Simulation summary

Calculations on the (001) surface of SrPd4Si2 (space group P42/mnm) (5.6 Å film) with PBEsol yield an electron work function of 3.80 eV.
With PBEsol, we obtain for ordered Zr0.5Ti0.5MoC2(0 1 0) surface (space group C2/m, No. 12) (film thickness 4.6 Å) an electron work function of 4.04 eV.
With r2SCAN+SOC, we obtain for Cu3Au-type TaIr3(3 1 1) surface (film thickness 7.0 Å) an electron work function of 4.73 eV.
Calculations on a (0 1 0)-oriented surface of Fe-Sn compound Fe5Sn (space group C2/m, No. 12) (film thickness 8.2 Å) with r²SCAN yield an electron work function of 4.51 eV.